{"compound": "KFeF5", "space_group": "P4/mmm", "method": "r2SCAN+U", "D_calc [g cm⁻³]": 2.85}
{"compound": "FeCoAs₂", "space_group": "Pmc2₁, #26", "method": "r²SCAN", "D_calc [g cm⁻³]": 8.03, "E_hull (compound itself excluded from the hull) [meV/atom]": 99, "cohesive energy [eV atom⁻¹]": 3.92, "total density of states (TDOS) at E_F [per eV per atom]": 0.32}
{"compound": "CsBF₄", "space_group": "I4₁/amd, #141", "method": "r2SCAN+rVV10", "D_calc [g cm⁻³]": 3.24, "cohesive energy [eV atom⁻¹]": 5.01, "lab value": "CsBF4 (barite type, Pnma): density 3.305 g/cm³"}
{"compound": "AlVO4", "space_group": "I-4", "method": "r2SCAN+U", "D_calc [g cm⁻³]": 1.94, "E_hull (compound itself excluded from the hull) [meV/atom]": 39}